First-principles data

Within r2SCANh, ordered CdTe₀.₇₅Se₀.₂₅ in Pmm2 is found to have a magnetic moment of 0.0 μB per atom.

Within r2SCAN, Ag₂₄NiP₂₃S₂₄ in Cm is found to have a magnetic moment of 0.0 μB per atom.

Within r2SCAN, Ca23Ge4AsO32 in P1 (remark: the magnetic order is undecided) is found to have a magnetic moment of 0.0 μB per atom.

CaV₄O₈ in Cm was studied in r2SCAN+U, where its magnetic moment equals 0.0 μB per atom.

ZnRuO₄ in P2/c was studied in r2SCAN, where its magnetic moment equals 0.0 μB per atom.

T′-La₂PdO₄ was studied in r2SCAN, where its magnetic moment equals 0.0 μB per atom.

Within r2SCAN, La₂Pd₆Zn in P-3m1 is found to have a magnetic moment of 0.0 μB per atom.

Zr₂Ni₃P₃ in Pnma was studied in r2SCAN, where its magnetic moment equals 0.0 μB per atom.

Within r2SCAN+rVV10, ordered Hg₀.₈Cd₀.₂Te₀.₂Se₀.₈ in I-4m2 is found to have a magnetic moment of 0.0 μB per atom.

Within r2SCAN, C15 HfNi₂ is found to have a magnetic moment of 0.0 μB per atom.

Within HSE06, ScSbS₃ in Pnma is found to have a magnetic moment of 0.0 μB per atom.

Within r2SCAN, LiCuAl₂O₄ in I-4 is found to have a magnetic moment of 0.0 μB per atom.